Simulation summary

## Pb6STe5 (P-1)
hybrid DFT (HSE06) results
calculated maximum gap around the Fermi energy: 1.128 eV
calculated occupied-unoccupied gap: 1.128 eV

## MgTaRuCo (#216), Vac_Ta[0] defect, supercell of 32 atoms
hybrid DFT (HSE06) results
N(E) within ~0.4 eV of EF: 0.335 states/eV per atom